Q: What does PBE give for a sheet of WVS₄ (biaxial strain ε_∥ = +1.5%)?
A: The N(E) within ~0.2 eV of E_F is 0.481 states/eV per atom, the ΔE vs. the undeformed cell is 5.750 meV/atom and the avg. in-plane σ_2D (tension > 0) is 2.168 N/m.

Task: estimate the r²SCAN+D3(BJ) result for Mo₂SSe₃ [No. 164].
Answer: electron band mass 0.65 m_0

Q: What does GFN1-xTB (tight binding) give for HfTi₃O₈ [No. 8] (+1% biaxial strain parallel to (100)) (remark: doubtful)?
A: The hole effective mass (harmonic mean over directions) is 4.574 m_0.

Q: What does GW (G0W0@PBE) give for ZrPtS4 [P2/m]?
A: The calculated minimum direct energy gap is 1.359 eV.